Zr5Bi [Cmmm] was studied in r2SCAN, where its wavelength (dip in reflectance) equals 620 nm and its reflectance (dip in reflectance) equals 50 %.

Ti3PSe3 [I4132] was studied in r2SCAN, where its wavelength (dip in reflectance) equals 460 nm and its reflectance (dip in reflectance) equals 32 %.